First-principles data

| Crystal | Space group | Case | Method | Remark | Result |
|---|---|---|---|---|---|
| rhombohedral lithium niobate | #161 | point defect Ta_i | DD-RSH-CAM | a lower state may be missing; spin-orbit coupling matters here, and is left out; less sure for a partly filled d or f shell; the guest may have taken a host atom's site; this method missed its lab check | E_c − ε(4+/3+) 1.04 eV |
| the aqueous cleavage of the Si-O bond of Si(OH)3-OSiH3 (a cluster model of SiO2) by H3PO4 | - | 2 further explicit waters, etchant at 1 mol/L, associative path | r²SCAN-D4/SMD//B3LYP-D4 | this method missed its lab check; the change with temperature is unreliable | base-10 logarithm of the per-bond Eyring rate in s⁻¹ at 80 °C and an etchant concentration of 1 mol L⁻¹ 2.4; base-10 logarithm of the per-bond Eyring rate in s⁻¹ at 160 °C and an etchant concentration of 1 mol L⁻¹ 2.6 |
| shorted wurtzite-Al0.67Sc0.33N (0001) capacitor with Mo(110) as the lower and Al(111) as the upper electrode | - | 8 cation planes thick, ordered alloy with zigzag chains of the rarer cation, bcc Mo and fcc Al strained to fit the film, abrupt single-domain model, polarized away from the top interface, at the interface that the polarization points away from | r²SCAN+rVV10 | not checked against measurements; an electrode reconstructed | interlayer spacing between the last cation layer of the film and the first electrode layer 2.59 Å; buckling of the first electrode layer 0.86 Å; net Bader charge on the half of the electrode adjacent to the interface 5.79 e/nm²; average net charge on the film's outermost nitrogen atoms from Bader analysis -2.28 e; z(outermost N) − z(outermost cations) in the film (z pointing outward) 0.58 Å |
| amorphous InGaO_x (In/Ga = 1/5) | - | In atom (bonded to 5 O and 1 H; to 5 O without the defect; 2.33 Å from the defect) at an O vacancy holding two H (charge 0; as two H on metals; the missing O was bonded to 1 In and 2 Ga; nearest metals Ga at 2.0 Å, In at 2.0 Å, Ga at 2.4 Å, Ga at 3.0 Å and Ga at 3.2 Å) | LAK on r²SCAN geometries | such values missed their lab check, which had only other elements; a learned potential made the glass | ¹¹⁵In NMR quadrupolar coupling parameter C_Q -265 MHz |
| baddeleyite-type hafnia | - | C_O-Ca_Hf associate, charge -1, spin 1/2, on the O site with 3 Hf at a mean 2.08 Å, about C1 symmetry, nucleus: O with 3 Hf at 2.05 to 2.09 Å, 2.76 Å from the atom with the most spin | r²SCAN on HSE06 geometries | the sign means little, as η is near 1 | ¹⁷O NQCC -0.75 MHz |
| monoclinic P21/c HfO2 co-doped with Mg (3.12%) and Ta (6.25%) on the cation sublattice | - | stress-free, one quasi-random Hf29Ta2MgO64 cell | HSE06 hybrid DFT | not checked against measurements | tr(ε_∞)/3 4.29 |
| reaction of SiCl(CH3)3 with CH3SH to form SiCl(CH3)2(SCH3) and CH4 in the gas phase | - | - | ωB97X-D3(BJ) | - | entropy of activation at 298 K and 1 bar (singlet pathway, from separated reactants) -168.0 J/(mol K); ZPVE term in the enthalpy barrier for the singlet channel with respect to infinitely separated reactants 1.7 kJ mol⁻¹ |
| antipolar orthorhombic (Pbca) Hf0.75Zr0.25O2 with Sc on 12.5% of the cation sites and compensating vacancies on 3.12% of the O sites | - | stress-free, one quasi-random Hf21Zr7Sc4O62 cell | r²SCAN+rVV10 | not checked against measurements | relative energy (polar Pca2_1 phase = 0) -8.1 meV per formula unit |
| alpha-quartz silica | #154 | Zr_Si-Li_i associate, charge 0, spin 1/2, about C2 symmetry, nucleus: O with 2 Si at 1.61 Å, 3.39 Å from the atom with the most spin, mean of 2 alike | HSE06 hybrid DFT | - | oxygen-17 hyperfine interaction tensor eigenvalue closest to zero -17.1 MHz; principal component of A(¹⁷O) with the second-largest magnitude -17.1 MHz; principal component of A(¹⁷O) with the largest absolute value -20.2 MHz; core-polarisation term of the isotropic ¹⁷O HFCC 0.32 MHz |
| hydroxylated anatase TiO2(001), with 4.7 terminal OH per nm² | - | adsorbed product of the step O-H* + O-Ti(C5Me5)(OMe)2* → (O)2Ti(C5Me5)(OMe)* + MeOH (earlier: Ti(C5Me5)(OMe)3 binds at O-H and loses OMe as MeOH), coverage 0.78 per nm² | r²SCAN on r²SCAN+rVV10 geometries | the real surface's full reconstruction is left out; the product may have lower forms | adsorbate-induced vacuum level shift relative to the adsorbate-free surface -1.06 eV |
| NH2/NH-terminated β-Si3N4(0001) (6.0 NH2 nm⁻², 6.0 NH nm⁻²) | - | band of the symmetric Si-N stretch of NH bonded to two Si (mixed with the symmetric Si-C stretch of CH3 bonded to Si; rock of CH3 bonded to Si; one mode per cell) at the reacting site after the step N-H* + SiMe2(NMe2)2 → N-SiMe2(NMe2)* + HNMe2, 1.5 nm² cell | rev-vdW-DF2 | the product may have lower forms | mean bond length ⟨r⟩ of the stretching bonds 1.731 Å |
| supported Sb5 cluster on the bare (10-10) facet of ZnO in the wurtzite (B4) structure | - | lowest heaped or upright form | r²SCAN+rVV10 | - | minimum intra-cluster Sb-Sb bond length 2.76 Å; nearest-neighbor distance to a surface O atom 2.05 Å; sum of the Bader charges of the cluster atoms 0.78 e; net Hirshfeld spin moment of the cluster 0.9 μB; adhesion energy of the cluster to the support, without cluster relaxation energy (positive = attractive) 4.52 eV |
| bare Mo(110) | - | C atom (bonded to 2 C and Si, and to Mo of the surface) of intact adsorbed SiPh(OMe)3, coverage 0.65 per nm² | r²SCAN ΔSCF on r²SCAN+rVV10 geometries | not checked against measurements | core-level C 1s binding-energy shift (relative to C bonded to 2 C and Si in gaseous SiPh(OMe)3, after adding the adsorbate-free surface's work function) -0.99 eV; initial-state part of the C 1s shift (relative to C bonded to 2 C and Si in gaseous SiPh(OMe)3, after adding the adsorbate-free surface's work function) 1.57 eV; final-state (screening) part of the C 1s shift (relative to C bonded to 2 C and Si in gaseous SiPh(OMe)3, after adding the adsorbate-free surface's work function) -2.56 eV |
| Rh(acac)3(ads) + O(ads) → Rh(acac)2(ads) + CH3C(O)2CHC(CH3)O(ads) on Rh(211) | - | acac: acetylacetonate | harmonic transition-state theory on RPBE//rev-vdW-DF2 | only an estimate, as no saddle converged | log10 of the forward rate coefficient in s⁻¹ per surface site at 200 °C, for unit coverages of the reactants -25.9; log10 of the forward rate coefficient in s⁻¹ per surface site at 300 °C, for unit coverages of the reactants -19.0; log10 of the forward rate coefficient in s⁻¹ per surface site at 400 °C, for unit coverages of the reactants -14.2; log10 of the reverse reaction rate per site in s⁻¹ at unit coverages and 300 °C -16.4 |
| clean alpha-Al2O3 (0001) | - | band of the rock of CH3 bonded to Si (the 3rd highest in wavenumber of 3 such; one mode per cell) at the reacting site after the step SiMe3(NMe2) → SiMe3* + NMe2*, 1.4 nm² cell | rev-vdW-DF2 | such values missed their lab check in r2SCAN+rVV10; other bonds also changed, which the equation doesn't show; the product may have lower forms | harmonic wavenumber 715 cm^-1 |
| gas-phase dissociative electron attachment e⁻ + BPhCl2 → BCl2⁻ + Ph | - | - | ωB97M-V//ωB97X-D3(BJ) | not checked against measurements | thermochemical threshold E_th(0 K) 3.76 eV |
| amorphous GaZnO_x (Ga/Zn = 1/5) | - | O atom (bonded to 1 Ga and 3 Zn at 1.90 to 2.15 Å), defect-free, quenched sample 7 | HSE06 on r²SCAN geometries | such values missed their lab check; a learned potential made the glass; the sign means little, as η is near 1 | ¹⁷O quadrupole coupling constant (C_Q) 2.92 MHz |
| ZrB2 | P6/mmm | interstitial Ge | PBEsol on r²SCAN geometries | not checked against measurements; may not be converged with the cell's size; it pushes an atom of B off its site | solution energy of Ge relative to bulk Ge 8.50 eV |
| zinc-blende GaP | F-43m | Pt on Ga's site, net spin 2 μB at charge +1 and 3 μB at charge 0 | r2SCAN meta-GGA | the spin is unsure | total mass-weighted distortion ΔQ (+1/0) 1.41 amu^½ Å; maximum atomic displacement between charge states +1 and 0 0.07 Å |
| gallium antimonide (GaSb) | #216 | under a constant hydrostatic pressure of 4 GPa, in tension along [111], other stresses relaxed, stress and strain counted from the hydrostatic state | RPBE | - | Cauchy stress at 15% tensile strain 10.8 GPa; Cauchy stress at 17.5% tensile strain 11.4 GPa; Cauchy stress at 20% tensile strain 11.7 GPa; Cauchy stress at 22.5% tensile strain 11.8 GPa; Cauchy stress at 25% tensile strain 11.6 GPa; Cauchy stress at 27.5% tensile strain 11.2 GPa |
| diamond-cubic Ge | Fd-3m | Al on Ge's site next to S on Ge's site, in its lowest form at each charge | HSE06 hybrid DFT | - | lowest principal value of the force dipole tensor at defect charge q = -1, Fermi level at the top of the valence band (positive when it dilates the crystal) -3.9 eV; middle of the three eigenvalues of the elastic dipole P, charge state q = -1, Fermi level pinned at the VBM, P > 0 for expansion -2.0 eV; elastic dipole tensor, max. principal value (q = -1, E_F at VBM, > 0 for expansion) 10.0 eV |
| alpha-gallium nitride | - | point defect Fe_i, charge +3, 5 unpaired electrons, no free-carrier scattering, 1e20 defects/cm³ | PBEsol (partly with r²SCAN force constants) + T-matrix and Boltzmann transport | the same calculation in r2SCAN missed its lab check on dopants that give free carriers; the defect's scattering is probably a little low; leaves out scattering by the defect's spin or reorientation | average rate of phonon scattering by defects at 1 THz 0.10 ns⁻¹; average rate of phonon scattering by defects at 1.5 THz 0.64 ns⁻¹; average rate of phonon scattering by defects at 2 THz 2.9 ns⁻¹; average rate of phonon scattering by defects at 3 THz 100 ns⁻¹; average rate of phonon scattering by defects at 4 THz 130 ns⁻¹; average rate of phonon scattering by defects at 6 THz 130 ns⁻¹ |
| bilayer of MoSiGeN4 (N-Ge-N-Mo-N-Si-N from the bottom) on MoSi2N4 in AbBcBbA CaAbAaC stacking | - | sites lettered from the bottom, anions in capitals, strained to a common lattice | DFT-LDA | not checked against measurements | energy vs. the AbBcBbA BcCaCcB stacking 5.38 meV per unit cell; interlayer spacing d (between the facing atomic planes) 2.952 Å; electrostatic potential offset between vacuum plateaus (top minus bottom) 473.7 mV; interlayer shear phonon frequency with the layers treated as rigid 15.4 cm^-1; interlayer breathing mode frequency in the rigid-layer approximation 26.9 cm^-1 |
| amorphous In-Ga-Zn oxide (In:Ga:Zn = 1:2:1) | - | Zn atom (bonded to 4 O; 3.25 Å from the defect) at an O vacancy (charge +2; the missing O was bonded to 1 In and 2 Ga; nearest metals Ga at 2.0 Å, In at 2.4 Å, Ga at 3.0 Å, Ga at 3.1 Å and Ga at 3.2 Å) | r2SCAN meta-GGA | such values missed their lab check; a learned potential made the glass | zinc-67 quadrupolar coupling C_Q -34.8 MHz; electric field gradient asymmetry parameter 0.50 |